Crystal & Space group & System & Theory & Refractive index at 480 nm, if that lies below the direct gap & Birefringence at 480 nm, if that lies below the direct gap \\
\hline
CdIn2S4 & Fd-3m & gap: G0W0, wavelength: 480, thickness: 500 & r²SCAN+rVV10 with independent particles and G0W0's gap, at 480 nm & 2.70 & 0.000 \\